* In<sub>5</sub>AlP<sub>4</sub>As<sub>2</sub> (space group No. 156): HSE06 hybrid DFT lattice parameter a 4.164 Å, unit-cell edge length c 20.51 Å, calculated density 4.717 g cm⁻³, avg. NN distance r<sub>NN</sub> 2.524 Å, shortest As–neighbor distance in the first coordination shell 2.521 Å, longest As bond length in the first coordination shell 2.653 Å
* HgAlSI (space group No. 156): DFT-LDA minimum optical phonon frequency ω<sub>min</sub> at the Γ point (imaginary modes negative) 23.77 1/cm
* CsMgAuS<sub>2</sub> (cesium magnesium gold sulfide) (space group No. 67): PBE0 calculated VBM–CBM gap 3.7 eV
* TaIrSi (tantalum iridium silicide) (space group No. 216), [111] axis strained uniaxially by -3%: BEEF-vdW E<sub>strain</sub> 13.85 meV/atom, σ<sub>uniaxial</sub> (tensile > 0) -8.407 GPa